Computed values

compound; space group; functional; remark; result
HfW2Si2C5; R3m; PBEsol; doubtful: the average over energy may be far from the value at the Fermi level itself, and can even change the other way; near-Fermi-level density of states (DOS, window half-width ≈ 0.2 eV) 0.337 states/eV per atom
Pd₂PtHf; P4/mmm; SevenNet-0 (machine-learned potential); -; mean atomic volume 16.3 Å³ per atom